## Sr2Ag3Ga4Al (P-4m2)
r2SCAN results
K0: 63 GPa